Calculated properties

We ran vdW-DF2 on TaP in I41md (+1.6% biaxial strain in the (001) plane, other dimensions held) and found that its lowest optical phonon at the zone centre (negative if imaginary) is 118.9 cm⁻¹.
When Ag2MgGeS4 in I-4 is calculated with PET-MAD-S 1.6 (machine-learned potential), the lowest optical phonon at the zone centre (negative if imaginary) is 33.25 cm⁻¹, the mean lattice thermal conductivity at 300 K is 0.708 W/(m K), the lattice thermal conductivity across the c axis at 300 K is 0.743 W/(m K), the lattice thermal conductivity along the c axis at 300 K is 0.640 W/(m K) and the mean lattice thermal conductivity at 300 K with a single isotope of each element is 0.712 W/(m K).
When RbK2TlBr4 in P2/m (+3.6% biaxial strain in the (001) plane) is calculated with r²SCAN, the lowest optical phonon at the zone centre (negative if imaginary) is 28.95 cm⁻¹, the mean electronic relative permittivity is 2.799 and the long-wavelength refractive index (mean over directions) is 1.673.
We ran MACE-MPA-0 (machine-learned potential) on Ga4B2As3Sb3 in P3m1 and found that its lowest optical phonon at the zone centre (negative if imaginary) is 28.78 cm⁻¹.